| Formula | Symmetry | Functional | Result |
|---|---|---|---|
| trigonal TlCrSeO6 | P312 | r²SCAN | sizes of spin moments (with spin-orbit coupling, Cr) 2.24 μB |
| rhombohedral MnPt3Se8 | R-3m | r²SCAN+rVV10 | sizes of spin moments (with spin-orbit coupling, Mn) 3.28 μB |
| rhombohedral Tl3MoF6 | R-3m | r²SCAN+U | sizes of spin moments (with spin-orbit coupling, Mo) 1.75 μB; net spin moment (with spin-orbit coupling) 3.00 μB per formula unit |
| rhombohedral Ca2CdNpO6 | R3 | r²SCAN+U | sizes of spin moments (with spin-orbit coupling, Np) 0.98 μB |